Calculated properties

Within ωB97M-V//ωB97X-D3(BJ), the reaction MoOCl3(g) + SiH3N(CH3)2(g) → MoO(N(CH3)2)Cl2(g) + SiH3Cl(g) (remark: not checked against measurements) is found to have a reaction enthalpy at 298 K of -45.1 kJ/mol, a Gibbs energy of reaction at 100 °C and 1 bar of -36.1 kJ/mol, a Gibbs energy of reaction at 200 °C and 1 bar of -33.7 kJ/mol, a Gibbs energy of reaction at 300 °C and 1 bar of -31.3 kJ/mol and a Gibbs energy of reaction at 400 °C and 1 bar of -28.8 kJ/mol.
Within HSE06 on r2SCAN geometries, an O atom (bonded to 3 In; to 3 In and 1 Ga without the defect; 1.62 Å from the defect) at interstitial H (charge -1; as a hydroxyl; nearest metals Ga at 2.5 Å, In at 2.6 Å, In at 2.8 Å, In at 2.9 Å and In at 3.0 Å) in amorphous In-Ga-O with In:Ga = 1:1 (remark: such values missed their lab check; a learned potential made the glass; metals trap two of the electrons, and in HSE06 such forms are almost never as stable as charge +1; includes a lasting rearrangement of the glass) is found to have a quadrupole coupling C_Q of ¹⁷O of 3.64 MHz.
An O atom (bonded to 2 In and 1 Ga at 1.83 to 2.14 Å) in a-InGaZnO4 (low density, 4.75 g/cc) (pristine, quenched model 6) was studied in r2SCAN with semicore states (remark: such values missed their lab check; a learned potential made the glass), where its quadrupole coupling C_Q of ¹⁷O equals 5.52 MHz.
Within CCSD(T) with measured sublimation enthalpies, the reaction of MoF5(g) with 5/6 B2H6(g) to give Mo(s), 5/3 BF3(g) and 5/2 H2(g) is found to have a reaction enthalpy at 298 K of -6.74 eV.
Within harmonic transition-state theory on rev-vdW-DF2, CHC(CH)N* → CHCCH* + N* on Si-terminated CoSi2(111) with 16.1 Si/nm² preadsorbed (surface cell area 1.12 nm²) (remark: this method missed its lab check on clean surfaces' barriers; the surface itself rearranges; the products may have a lower form, or attract) is found to have a log10 of the backward rate constant in s⁻¹ (300 °C, per site at unit coverages) of 2.1.
InAs (F-43m) with Mg on 3.7% of the In sites (6.6×10²⁰ cm⁻³) (periodic array of neutral dopants, at the undoped r2SCAN+rVV10 lattice, no spin-orbit coupling) was studied in LAK on r2SCAN geometries (remark: the same calculation in HSE06 missed its lab check), where its theoretical change in the band gap on doping (between the host-like band edges) equals 0.063 eV.
the gas-phase reaction ZrCp(NMe2)3 + HF → ZrCpF(NMe2)2 + HNMe2 was studied in transition-state theory on CCSD(T)//PBE0-D3(BJ) (remark: not checked against measurements; the reactants first form a complex; the barrier from the reactants' complex may be much higher), where its log10 of the rate per molecule in s⁻¹ under 100 Pa of the co-reactant (300 °C) equals 6.2 and its log10 of the rate per molecule in s⁻¹ under 100 Pa of the co-reactant (400 °C) equals 5.5.
dissociative electron ionisation of isolated Si3Cl8 to SiCl3SiClSiCl3⁺ + Cl + 2e⁻ (cation rearranged) (parent molecule: octachlorotrisilane) was studied in PBE0-D3(BJ)//ωB97X-D3(BJ) (remark: not checked against measurements), where its thermochemical threshold energy at 0 K equals 11.91 eV.
Within a mean-field microkinetic model on r2SCAN+rVV10//rev-vdW-DF2 (worse than guessing on published processes), thermal atomic layer deposition of rhodium on Rh(111) from alternating pulses of Rh(hfac)(CO)2 and HCOOH (doses: 10 Pa for 2 s then 100 Pa for 10 s, with 5 s purges, hfac: hexafluoroacetylacetonate) (remark: this model missed its lab check; the model has no sink for the precursor's carbon, so any that stays limits growth; the slab's lower magnetic state isn't used; self-limited growth, with solid C favoured) is found to have a net Rh growth per cycle (300 °C) of 1.2 atoms/nm².
A W atom (in F4W; bonded to 4 F, and to 2 N of the surface) of reacted WF6 (split into F4W (on Al and N) and 2 × F (on Al)) on AlN(10-10) (clean surface) (coverage = 1.08/nm2) was studied in r2SCAN on r2SCAN+rVV10 geometries (remark: other products may be lower), where its Bader charge of W (ground state) equals 2.83 e.
Within transition-state theory on r2SCAN on r2SCAN+rVV10 geometries, one HCl molecule in SiO2 in the amorphous state (remark: not checked against measurements; a learned potential made the glass; uncertain by an order of magnitude or more; a real film may be far more permeable) is found to have a log10 of the permeability in mol/(m s Pa) (dilute gas, 200 °C, median over 5 cells) of -31.8, a log10 of the permeability in mol/(m s Pa) (dilute gas, 400 °C, median over 5 cells) of -26.8 and a log10 of the permeability in mol/(m s Pa) (dilute gas, 900 °C, median over 5 cells) of -21.7.
gaseous TaH2Cl2 (name: dichlorodihydridotantalum) was studied in binary-encounter-Bethe (BEB) theory on Hartree-Fock orbitals with an ωB97M-V threshold (remark: not checked against measurements; Hartree-Fock's electronic state may differ from DFT's), where its electron-impact ionization rate coefficient (Maxwellian electrons, kT = 2 eV) equals 3e-16 m³/s, its electron-impact ionization rate coefficient (Maxwellian electrons, kT = 3 eV) equals 2.3e-15 m³/s, its electron-impact ionization rate coefficient (Maxwellian electrons, kT = 5 eV) equals 1.5e-14 m³/s and its electron-impact ionization rate coefficient (Maxwellian electrons, kT = 10 eV) equals 8.1e-14 m³/s.